* monoclinic CdZn2SSe2 (0 1 0) surface (Cm, no. 8), d_slab = 4.1 Å: LDA electron affinity χ 3.8 eV
* monteponite (cadmium oxide): GGA-PBE density of electronic states g(E) within roughly 0.4 eV on either side of the Fermi level 0.044 states/eV per atom
* trigonal HfTa2O6 (10-10) surface (P-3m1, no. 164), d_slab = 6.3 Å: RPBE electron affinity χ 4.3 eV
* rhombohedral NiBi2TiS6 (R3, no. 146), bismuth-site germanium (site 2 of 2), on 1 of 8 sublattice sites: HSE (remark: not the ground state) theoretical maximum bandgap in the neighbourhood of the Fermi energy 0.666 eV, theoretical gap between the highest occupied and lowest unoccupied levels 0.305 eV, total spin moment ms of the cell 7 μ_B, largest local spin magnetic moment μ_spin 1.502 μ_B
* SnSi7C6Ge2 (Pm), neutral C vacancy (site 5 of 6), 32-atom cell, from the pure elements: r2SCAN+D3(BJ)-ATM (remark: doubtful: it includes the strain energy of another functional's geometry) E_form 2.2 eV
* rhombohedral Al2AsBi (R3m, no. 160): HSE theoretical band gap 0.4 eV
* rhombohedral Li2BiNbO6 (11-20) surface (R-3, no. 148), d_slab = 5.3 Å: GGA-PBE electron affinity χ 5.6 eV
* tetragonal FePt2Ni (1 1 0) surface (P4/mmm, no. 123), d_slab = 5.8 Å: GGA-PBE density of electronic states g(E) within roughly 0.2 eV on either side of the Fermi level 1.378 states/eV per atom, spin polarization near EF -51.46 %, largest local spin magnetic moment μ_spin 3.198 μ_B
* hexagonal gallium(II) sulfide: PBE+D3(BJ) average electron effective mass 0.58 m₀
* δ-ZrH2 (Fm-3m): GGA-PBE density of electronic states g(E) within roughly 0.4 eV on either side of the Fermi level 0.389 states/eV per atom
* monoclinic Pt8GeSi7 (Pm, no. 6): GGA-PBEsol cell length a 5.937 Å, b 3.615 Å, lattice constant c 11.23 Å, lattice parameter β (conventional cell) 90.10 deg
* AlB2-type chromium diboride (11-20) surface, d_slab = 7.4 Å: GGA-PBE magnetic moment per atom 0.1 μB/atom